DFT results

r2SCAN run on Ti5VGe2B [Amm2, No. 38] finished: shear modulus of elasticity = 108 GPa, modulus of elasticity = 264 GPa